DFT results

wurtzite Ga0.75Sc0.25N with Lu on 4.17% of the cation sites, stress-free, one quasi-random Ga34Sc12Lu2N48 cell
functional: r2SCAN+rVV10
remark: this method missed its lab check
high-frequency dielectric constant perpendicular to the c axis: 5.73
extraordinary component of the high-frequency dielectric tensor, E ∥ c: 5.86

wurtzite AlN containing 8.33 at.% yttrium relative to total cations, (0001)-oriented film at +3% biaxial strain, single Al44Y4N48 special quasirandom structure
functional: r2SCAN+rVV10
remark: this method missed its lab check
high-frequency dielectric constant perpendicular to the c axis: 4.54
extraordinary component of the high-frequency dielectric tensor, E ∥ c: 4.67

wurtzite GaN with Mg on 8.33% of the cation sites and Nb on 4.17% of the cation sites, stress-free, one quasi-random Ga42Mg4Nb2N48 cell
functional: GGA-PBEsol
remark: the same calculation in r2SCAN+rVV10 missed its lab check
high-frequency dielectric constant perpendicular to the c axis: 6.00
extraordinary component of the high-frequency dielectric tensor, E ∥ c: 6.22

wurtzite AlN co-doped with Mg (8.33% of cation sites) and Ta (4.17% of cation sites), 0 GPa, Al42Mg4Ta2N48 quasirandom supercell, single configuration
functional: HSE
remark: the same calculation in r2SCAN+rVV10 missed its lab check
high-frequency dielectric constant perpendicular to the c axis: 4.28
extraordinary component of the high-frequency dielectric tensor, E ∥ c: 4.48

wurtzite Al0.75Sc0.25N containing 16.7 at.% gallium relative to total cations, 0 GPa, Al28Sc12Ga8N48 quasirandom supercell, single configuration
functional: LDA
remark: the same calculation in r2SCAN+rVV10 missed its lab check
high-frequency dielectric constant perpendicular to the c axis: 5.33
extraordinary component of the high-frequency dielectric tensor, E ∥ c: 5.58

wurtzite Ga0.75Sc0.25N containing 12.5 at.% lanthanum relative to total cations, 0 GPa, Ga30Sc12La6N48 quasirandom supercell, single configuration
functional: HSE
remark: the same calculation in r2SCAN+rVV10 missed its lab check
high-frequency dielectric constant perpendicular to the c axis: 5.71
extraordinary component of the high-frequency dielectric tensor, E ∥ c: 5.85

wurtzite Al0.75Sc0.25N containing 16.7 at.% gadolinium relative to total cations, 0 GPa, Al28Sc12Gd8N48 quasirandom supercell, single configuration
functional: LDA
remark: the same calculation in r2SCAN+rVV10 missed its lab check
high-frequency dielectric constant perpendicular to the c axis: 5.83
extraordinary component of the high-frequency dielectric tensor, E ∥ c: 6.04

wurtzite AlN co-doped with Sr (12.5% of cation sites) and Zr (12.5% of cation sites), 0 GPa, Al36Sr6Zr6N48 quasirandom supercell, single configuration
functional: LDA
remark: the same calculation in r2SCAN+rVV10 missed its lab check
high-frequency dielectric constant perpendicular to the c axis: 5.51
extraordinary component of the high-frequency dielectric tensor, E ∥ c: 5.70

wurtzite GaN co-doped with Ca (8.33% of cation sites) and Hf (8.33% of cation sites), (0001)-oriented film at 0% biaxial strain, single Ga40Ca4Hf4N48 special quasirandom structure
functional: LDA
remark: the same calculation in r2SCAN+rVV10 missed its lab check
high-frequency dielectric constant perpendicular to the c axis: 6.00
extraordinary component of the high-frequency dielectric tensor, E ∥ c: 6.20

wurtzite Al0.83Sc0.17N with Gd on 8.33% of the cation sites, stress-free, one quasi-random Al36Sc8Gd4N48 cell
functional: HSE
remark: the same calculation in r2SCAN+rVV10 missed its lab check
high-frequency dielectric constant perpendicular to the c axis: 4.71
extraordinary component of the high-frequency dielectric tensor, E ∥ c: 4.89

wurtzite Al0.67Sc0.33N co-doped with Zn (2.08% of cation sites) and Si (2.08% of cation sites), 0 GPa, Al30Sc16SiZnN48 quasirandom supercell, single configuration
functional: r2SCAN+rVV10
remark: this method missed its lab check
high-frequency dielectric constant perpendicular to the c axis: 5.00
extraordinary component of the high-frequency dielectric tensor, E ∥ c: 5.26

wurtzite AlN co-doped with Zn (12.5% of cation sites) and Sn (12.5% of cation sites), 0 GPa, Al36Zn6Sn6N48 quasirandom supercell, single configuration
functional: GGA-PBEsol
remark: the same calculation in r2SCAN+rVV10 missed its lab check
high-frequency dielectric constant perpendicular to the c axis: 5.25
extraordinary component of the high-frequency dielectric tensor, E ∥ c: 5.59